Computed values

Cl on O's site in amorphous InGaZnO4 (cooled at 3 K/ps), at an O site originally bonded to Zn at 2.02 Å, In at 2.07 Å, Zn at 2.10 Å, In at 2.12 Å; HISS (remark: a learned potential made the glass; not checked against measurements; one site in one model; the ion has left its site, so it's more like an interstitial near a neutral vacancy; includes a lasting rearrangement of the glass); (1+/1-) CTL below the CBM: -0.56 eV